unsupported 6-cation-layer slab model of the brookite TiO2 (001) surface, indexed in a 9.2 × 5.4 × 5.1 Å basis, double-sided replacement of oxygen with NH, 2 per side per 50 Å² cell
functional: r2SCAN on r2SCAN+rVV10 geometries
remark: not checked against measurements; these methods wrongly put other TiO2 phases below rutile
energy relative to the bulk rutile (P42/mnm) phase and free NH3 and H2O at 0 K: 437.5 meV per cation
E_bulk(parent crystal) − E_bulk(rutile, P42/mnm): -28.7 meV per cation